Calculated properties

* low-density amorphous InGaZnO$_4$ (5.24 g/cm³), O atom (neighbours Ga at 1.88 Å (which has 4 O), Zn at 1.98 Å (4 O), In at 2.24 Å (7 O); 2.75 Å from the defect) at an O vacancy (charge +1; the missing O was bonded to 1 In, 2 Ga and 1 Zn; nearest metals Ga at 1.8 Å, Ga at 1.9 Å, In at 2.7 Å, Zn at 2.9 Å and Zn at 3.7 Å): LAK on r2SCAN geometries (remark: a learned potential made the glass; this form is never the stable one in HSE06) net s spin on the atom (in its PAW sphere) 0.004 electrons, net p spin on the atom (in its PAW sphere) 0.065 electrons